- clean (100) surface of TiN, (1-ethyl-1,4-cyclohexadiene)(ethylbenzene)ruthenium adsorbed on a full inhibitor layer of acetic acid (bound by AcOH → C2H3O2* + ½ H2; 5.6 per nm²), less one molecule per cell,, surface cell area 1.78 nm²: r2SCAN+rVV10 d(H_ads–Ti_surf), shortest 3.02 Å, height of the precursor Ru atom above the topmost heavy atom of the undisturbed layer 1.7 Å, Q_Bader(adsorbate) 0.01 e